At the r²SCAN+rVV10 level, the (010) surface of polar orthorhombic (Pmn21) HfO2 (Δμ_H2O = -1.0 eV relative to a free H2O molecule at 0 K, lowest-energy termination found) (remark: not checked against measurements) shows a water coverage of 3.9 H2O per nm². At the HSE06 at r²SCAN's lattice level, a defect pair of the nitrogen self-interstitial and boron at the aluminum position in w-aluminum nitride (charge +2, Cs symmetry, local vibrational mode: the highest of 5, shared by the defect's N and B) shows a harmonic wavenumber of 1377 cm-1. According to r²SCAN+rVV10, a single Al adatom on monolayer 1T-HfSe2 (remark: this method missed its lab check on barriers; may depend on the cell and k-mesh) has a hopping diffusion barrier in the easiest direction of 0.174 eV. According to r²SCAN + harmonic transition-state theory, a regular O atom near the interface of SiO2 on the polar faces of 4H-SiC (2.5 Å into the amorphous SiO2 from interface 2, the C face, (000-1), of 4H-SiC against SiO2, total charge +1, reaction: H in a bond of the channel → H on the interface's O) (remark: one path at one site in one model; the bonds that change differ from those named; may include a change elsewhere in the stack; only H's modes are counted; no tunnelling; not checked against measurements) has a kinetic isotope effect on the forward rate, hydrogen over deuterium (at 125 °C) of 3.1, a kinetic isotope effect on the forward rate, hydrogen over deuterium (at 400 °C) of 2.1, a kinetic isotope effect on the reverse rate, hydrogen over deuterium (at 125 °C) of 3.2 and a kinetic isotope effect on the reverse rate, hydrogen over deuterium (at 400 °C) of 2.1. According to r2SCAN, O in fcc Ir (at the Σ3 (112)[1-10] STGB) (at interstitial sites, 2.76 atoms nm⁻² of solute) has a shortest O-Ir distance of 1.90 Å, a Bader charge of the O solute of -0.90 e and an expansion normal to the boundary, relative to the clean one of 0.21 Å. According to rev-vdW-DF2, the surface reaction AlH2Br* → AlH2* + Br* on aluminum-terminated D023-ZrAl3(110) has a Al-Br distance in the transition state (breaking bond) of 2.94 Å, a magnitude of the transition state's imaginary frequency (rigid slab) of 49 cm-1, a net Bader charge on the adsorbate in the transition state of -1.19 e and a zero-point correction to the forward barrier of -0.03 eV. According to rev-vdW-DF2//r²SCAN+rVV10, a neutral S atom on As's site in bare GaAs(111)A(2×2) slab (cell cross-section 1.66 nm² parallel to the surface) (remark: r2SCAN+rVV10 missed its lab check; includes a rearrangement of the surface; may include the trapping of the dopant's carrier) has a segregation energy from the sixth atomic layer to the second atomic layer (a fourfold site) (negative if favourable) of -0.05 eV. According to HSE06, a defect pair of lanthanum at the zirconium position and fluorine at the oxygen position in monoclinic zirconia (charge +1, spin 1/2, on the O site with 3 Zr at a mean 2.09 Å, about C1 symmetry, nucleus: Zr with 7 O at 2.02 to 2.37 Å, 2.12 Å from the atom with the most spin) (remark: a lower, rearranged state exists; the isotropic part is numerically unsure by about 3 MHz; the isotropic part lacks core polarization) has a principal ⁹¹Zr hyperfine value (smallest in size) of 14.0 MHz, a principal ⁹¹Zr hyperfine value (middle in size) of 16.8 MHz and a principal ⁹¹Zr hyperfine value (largest in size) of 18.4 MHz.